DFT results

According to DFT-HSE06, monoclinic Ag2HgGeS4 (#7) (carriers: electrons) has a least vertical distance from the electrons' band to the next, near its edge, in HSE06, up to 5 eV of 1.34 eV.
At the DFT-HSE06 level, rhombohedral Ga3PSe3 (#160) shows a least vertical distance from the electrons' band to the next, near its edge, in HSE06, up to 5 eV of 0.04 eV and a mean mass of the heavier carrier in HSE06 of 0.43 mₑ.
At the DFT-HSE06 level, orthorhombic Bi2GeO5 (#36) shows a least vertical distance from the electrons' band to the next, near its edge, in HSE06, up to 5 eV of 0.78 eV.
At the DFT-HSE06 level, defect chalcopyrite CdAl2Te4 (carriers: electrons) shows a least vertical distance from the electrons' band to the next, near its edge, in HSE06, up to 5 eV of 0.35 eV.